We ran ωB97M-V/SMD//B3LYP-D4 on the first intermediate in the aqueous cleavage of the Si-F bond of Si(SiH3)3-F (a cluster model of silicon after a halogen's etch) by water (4 further explicit waters, in pure water, associative path; at this point: adduct) and found that its Si-F Wiberg bond order (bond to the leaving group) is 0.48, its central Si atomic charge (IAO) is 0.54 e, its IAO-derived partial atomic charge on the F being displaced is -0.64 e and its Wiberg bond index of the newly formed Si–O bond is 0.19. We ran DFT-LDA on monolayer CuInP$_2$Se$_6$ with a CuInP$_2$S$_6$-type structure (biaxially strained by -2%, optimized starting from a polar structure, up-polarized) (remark: the same calculation in r2SCAN+rVV10 missed its lab check; another form is lower than the polar one) and found that its vertical position of the mobile cation relative to the layer centre (positive up) is 1.282 angstrom. We ran ωB97M-V/C-PCM//B3LYP-D4 on rupture of the Si–O linkage of Si(OSiH$_3$)$_3$-OSiH$_3$ (a molecular model of SiO$_2$) on attack by HF together with HCl in water (extra explicit H2O: 3, etchant: 1 mol/L, preassociated, mechanism: associative) (remark: this method missed its lab check; the change with temperature is unreliable) and found that its log10(k$_{Eyring}$/s⁻¹) per bond at 80 °C with 1 mol/L pre-associated etchant is -1.3. We ran HISS on an O vacancy with added 2 H near the interface of amorphous Al2O3 on β-Ga2O3(-201) (0.7 Å into the amorphous Al2O3 from interface 2) (remark: one site in one model; a lower structure may be missing; the passivant doesn't stay bonded at the defect; its depth differs with its charge; not checked against measurements) and found that its passivation reaction energy (negative if exothermic) exchanging atoms with H2 molecules (Fermi level at mid-gap of β-Ga2O3) is -2.25 eV. When a Ga atom (bonded to 3 O; to 4 O without the defect; 1.84 Å from the defect) at an O vacancy (charge 0; the missing O was bonded to 2 Ga and 1 Zn; nearest metals Zn at 1.5 Å, Ga at 1.6 Å, Ga at 1.8 Å, Ga at 3.1 Å and Ga at 3.3 Å) in amorphous Ga-Zn-O with Ga:Zn = 2:1 is calculated with HSE06 on r2SCAN geometries (remark: such values missed their lab check; a learned potential made the glass), the ⁷¹Ga QCC (C_Q) is 22.5 MHz. When interstitial O in amorphous In-Ga-Zn oxide (In:Ga:Zn = 3:1:1) (at a site where it rests at charge 0 as a peroxide ion, with O bonded to Zn at 1.99 Å, In at 2.18 Å, and O bonded to In at 2.15 Å, In at 2.24 Å, In at 2.64 Å) is calculated with HISS (remark: a learned potential made the glass; not checked against measurements, and a related check on crystals missed; a single hole may be bound too weakly; one site in one model; includes a lasting rearrangement of the glass), the effective correlation energy U is -1.19 eV. When an H atom (of a hydroxyl; nearest O at 0.967 and 2.50 Å; its O has Zn at 1.99 Å (which has 4 O), In at 2.27 Å (6 O), In at 2.36 Å (6 O)) at interstitial H (charge +1; as a hydroxyl; nearest metals Zn at 2.4 Å, In at 2.6 Å, In at 2.7 Å, Zn at 2.9 Å and Zn at 3.0 Å) in a-In–Ga–Zn–O with cation ratio In:Ga:Zn = 1:1:2 is calculated with HSE06 on r2SCAN geometries (remark: such values missed their lab check, which had only other elements; a learned potential made the glass), the nuclear quadrupole coupling constant C_Q of ²H is 0.302 MHz and the electric field gradient asymmetry parameter is 0.01. We ran r2SCAN+rVV10 on the band of the rock of NH2 bonded to Si (the higher in wavenumber of 2 such; one mode per cell) at the reacting site before the step N-H* + SiMe3(NMe2) → N-SiMe3* + HNMe2 on amorphous Si3N4 with 4.3 NH2 and 4.3 NH per nm² (1.2 nm² cell) (remark: such values missed their lab check in r2SCAN+rVV10; one small patch, and a learned potential made the glass) and found that its harmonic normal-mode frequency is 948 cm-1 and its harmonic vibrational frequency upon H-to-D isotopic substitution is 728 cm-1. When a Hf monomer on Ta(100) is calculated with GGA-PBEsol (remark: the same calculation in r2SCAN+rVV10 missed its lab check on metal adatoms), the E$_{ad}$, free-atom reference (negative for exothermic adsorption) is -6.346 eV. When dissociation of adsorbed SiH$_4$ into SiH$_3$* and H* on Si-terminated NbSi$_2$(10-12) bearing 3.9 N(CH$_3$)$_2$ per nm² (supercell area of 1.53 nm²) is calculated with harmonic transition-state theory on RPBE//rev-vdW-DF2 (remark: the layer rearranges into a higher form than its reference, and a lower one may exist; it may split as it lands; the reactant is unbound in this method, so this means little), the decadic logarithm of the forward rate coefficient in s⁻¹ at 200 °C is 13.0, the decadic logarithm of the forward rate coefficient in s⁻¹ at 300 °C is 13.1 and the decadic logarithm of the forward rate coefficient in s⁻¹ at 400 °C is 13.1. We ran r2SCAN+rVV10 on a shorted capacitor of wurtzite Al0.67Sc0.33N (0001) on Pt(111) and under Ti(0001) (8 cation planes thick, ordered alloy with zigzag chains of the rarer cation, fcc Pt and hcp Ti strained to fit the film, single domain, polarized toward the top interface, at the interface that the polarization points away from) (remark: not checked against measurements; an electrode reconstructed; an interface reacted) and found that its areal density of N(film)–Pt(electrode) contacts is 10.9 per nm², its length of the shortest contact between nitrogen in the film and platinum in the electrode is 2.10 angstrom, its mean interfacial bond length between film N and electrode Pt is 2.13 angstrom, its areal density of Sc(film)–Pt(electrode) contacts is 14.5 per nm², its length of the shortest contact between scandium in the film and platinum in the electrode is 2.65 angstrom and its mean interfacial bond length between film Sc and electrode Pt is 3.30 angstrom. When the reaction IrCl(CO)3* → Ir(CO)3* + Cl* on Si-terminated IrSi(011) (axes b < a < c) precovered with 7.6 CH3 per nm² (supercell area of 1.57 nm²) is calculated with RPBE//rev-vdW-DF2 (remark: an adsorbed state may be short-lived; the saddle has no imaginary mode on a rigid slab; the surface itself rearranges; the layer rearranges into a higher form than its reference, and a lower one may exist; the reactant is unbound in this method, so this means little), the transition-state energy relative to the adsorbed reactant is 3.18 eV. We ran DD-r2SCAN on Pt on Al's site in alpha-Al2O3 (R-3c) (net spin 1 μB at charge -4 and 0 μB at charge -5) (remark: it has rearranged away from the named sites; one charge is never the lowest (negative U); the same atoms are lower as another defect; an unsure charge correction) and found that its (4-/5-) defect level above the top of the valence band is 7.79 eV and its (4-/5-) defect level below the bottom of the conduction band is 2.36 eV. We ran GGA-PBEsol on polar orthorhombic (Pca21) HfO2 with Gd on 12.5% of the cation sites and compensating vacancies on 3.12% of the O sites ((111) film at 0% biaxial strain, one quasi-random Hf28Gd4O62 cell, lowest unconstrained path found for polarization reversal in 32 formula units) (remark: not checked against measurements) and found that its polarisation switching barrier is 37.4 meV per formula unit. We ran HSE on C on O's site next to Zr on Hf's site in HfO2 (Pca21) (charge +1, spin 1/2, on the O site with 4 Hf at a mean 2.18 Å, about C1 symmetry, nucleus: O with 3 Hf at 2.04 to 2.15 Å, 2.72 Å from the atom with the most spin) (remark: the electron may be partly the host's own) and found that its ¹⁷O hyperfine coupling (A$_{xx}$ + A$_{yy}$ + A$_{zz}$)/3 is -10.3 MHz, its axial component of the ¹⁷O hyperfine tensor, (A∥ − A$_{iso}$)/2 is -5.43 MHz, its C$_Q$(¹⁷O) is 1.67 MHz, its asymmetry parameter η is 0.27, its integrated spin magnetization in the atom's Voronoi volume is 0.036 electrons and its local s-channel spin population (PAW-sphere projection) is 0.001 electrons. When an O atom (bonded to 2 In and 1 Ga at 1.85 to 2.11 Å) in amorphous In-Ga-O with In:Ga = 2:1 (quenched, defect-free, sample ID 4) is calculated with HSE06 on r2SCAN geometries (remark: such values missed their lab check; a learned potential made the glass), the ¹⁷O NMR quadrupolar coupling parameter C_Q is 4.52 MHz. We ran RPBE//rev-vdW-DF2 on the elementary step Co(CH$_2$CHCH$_2$)(CO)$_3$* → Co(CO)$_3$* + CH$_2$CHCH$_2$* over the Si termination of CoSi$_2$(111) in the presence of preadsorbed hydrogen (8.1 atoms/nm²) (supercell area of 1.49 nm²) (remark: the layer has a lower arrangement that the search missed; a lower path may have been missed; the reactant is unbound in this method, so this means little) and found that its transition-state energy relative to the adsorbed reactant is 0.36 eV. We ran ωB97X-D3(BJ) on the TS of the ligand exchange RuCl4(g) + SiH(CH3)3(g) → RuHCl3(g) + SiCl(CH3)3(g) (on the singlet potential energy surface) and found that its modulus of the imaginary frequency ω‡ is 198 cm-1, its length of the extra ruthenium-silicon bond connecting the two reaction partners is 3.07 angstrom, its Ru-Si Mayer bond order (extra bond between the reactants) is 0.15 and its sum of Hirshfeld charges on the atoms of the first reactant is -0.17 e. When B on Al's site next to C on N's site in wurtzite AlN (P63mc) (charge +2, spin 1/2, about Cs symmetry, nucleus: N with 4 Al at 1.86 to 1.93 Å, 3.32 Å from the atom with the most spin, mean of 2 alike) is calculated with PBEsol on HSE06 geometries, the isotropic part of the nitrogen-14 hyperfine tensor is 3.76 MHz, the ¹⁴N anisotropic hyperfine constant b (A∥ = a + 2b) is 1.41 MHz and the integrated spin magnetization in the atom's Voronoi volume is 0.026 electrons. We ran rev-vdW-DF2 on C* on Al-terminated Ni$_2$Al$_3$(10-11) (* = surface-bound atom) (remark: this method missed its lab check) and found that its formation energy (reference species: CH$_4$(g), H$_2$(g)) is 1.08 eV. When Al(CH3CH(CH2)CH3)2(acac) adsorbed on Al/Ru-terminated RuAl(110) (acac: acetylacetonate) is calculated with optB88-vdW//rev-vdW-DF2 (remark: the same calculation in rev-vdW-DF2 missed its lab check on binding energies), the harmonic Gibbs free energy of adsorption at 10 Pa and 200 °C is -0.80 eV, the harmonic Gibbs free energy of adsorption at 10 Pa and 300 °C is -0.43 eV and the harmonic Gibbs free energy of adsorption at 10 Pa and 400 °C is -0.06 eV. When the decomposition of surface-bound Ir(CH$_2$CHCH$_2$)$_2$ to surface-bound Ir(CH$_2$CHCH$_2$)(CH$_2$CHCH) and hydrogen adatom on Ir(111) is calculated with rev-vdW-DF2 (remark: this method missed its lab check), the transition-state energy relative to the adsorbed reactant is 0.40 eV. When an interfacial Si dangling bond with two Si and one Ge neighbours at SiO$_2$ on Si$_{0.5}$Ge$_{0.5}$(001) coherently strained to Si (0.8 Å into the Si0.5Ge0.5 from interface 2, total charge 0, reaction: Si• + HCl → Si-Cl + H) is calculated with RPBE (remark: one path at one site in one model; the released atom ends up bonded, not free; not checked against measurements), the reaction energy (negative = exothermic) is -0.95 eV. We ran HSE on a substitutional boron impurity at the lanthanum site (B$_{\mathrm{La}}$) in rhombohedral perovskite LaAlO$_3$ (remark: r2SCAN misplaces the host's 4f levels; a lower state may be missing; the host's gap may be too narrow) and found that its (+/0) defect level above the top of the valence band is 0.47 eV, its donor ionization energy (+/0) is 5.01 eV, its (0/2-) defect level above the top of the valence band is 5.06 eV and its (0/2-) defect level below the bottom of the conduction band is 0.42 eV.